DFT results

Calculations on an SnS-type monolayer of PbGeSe$_2$ (Ge and Se above, Pb and Se below) (in a form with the polar displacement turned along the zigzag axis, on the polar form's lattice) with r²SCAN+rVV10 (remark: not checked against measurements) yield a total-energy difference E − E(polar) of 152.73 meV per 4-atom cell.